DFT results

β-germanium telluride by HSE06 with spin-orbit coupling where it matters, at 300 K -> electron density-of-states effective mass (HSE06) 0.29 m0
tetragonal Sr2Rh7P6 [P-421m, No. 113] by r2SCAN+rVV10 -> shear modulus G 63 GPa, Young's modulus of elasticity 167 GPa
orthorhombic ordered GeSe0.5S0.5 [Pmc21, No. 26] by r2SCAN+rVV10 -> ΔHf -0.24 eV atom⁻¹
orthorhombic La3AlS6 [Cmc21, No. 36] by HSE06+D3 -> magnetic moment per atom 0.00 μB per atom
monoclinic Li6In3Sn (20-1) surface [P21/m, No. 11] by r²SCAN -> γ_surf 0.55 J m⁻²
orthorhombic CaAg10Zn2 [Fmmm, No. 69] by r²SCAN -> unscreened plasma frequency ωp from the r²SCAN functional 6.14 eV, r2SCAN resistivity of a square wire of width 8 nm at 300 K 20.4 μΩ cm, r2SCAN electron-phonon resistivity at 77 K in the Ziman approximation 1.77 μΩ cm, Drude relaxation time at 300 K 15.1 fs, temperature coefficient of the phonon-limited resistivity at 300 K in r2SCAN 0.345 % per K, ρ_max/ρ_min over crystal directions in r2SCAN 1.26
trigonal La3ZnGa2 [P-3m1, No. 164] by r²SCAN -> theoretical band gap 0.00 eV
Bi2CuSe3Cl [C2/m], temperature: 900, bands: hse06, carriers: electrons, doping: 19 by phonons at Γ and the response to a field (r2SCAN+rVV10) -> polar phonon effective energy ħω_eff 16 meV
tetragonal ZrTa2N [P4/nmm, No. 129] by Eliashberg theory (on r2SCAN's linear response, with PBEsol's spin-orbit correction) -> clean-limit coherence length (r2SCAN, with any SOC correction) 210 nm, λ⟨ω²⟩ (r2SCAN, with any SOC correction) 305 meV², α²F-weighted log-average phonon energy from r2SCAN, including any correction for SOC 15.9 meV
tetragonal Mn3O4 (manganese(II,III) oxide) [I41/amd, No. 141] by Boltzmann equation in r2SCAN+U -> proportion of κ_lat due to intermode phonon tunnelling at 300 K (Boltzmann transport, r²SCAN+U) 3.84 %, r2SCAN+U BTE mode-averaged phonon linewidth normalized by frequency at 300 K 1.52 %
tetragonal Cd2PI [I-42d, No. 122] by HSE -> theoretical band gap 1.99 eV
monoclinic ordered AgGaSe1.5S0.5 [C2, No. 5] by HSE -> theoretical minimum direct band gap 1.65 eV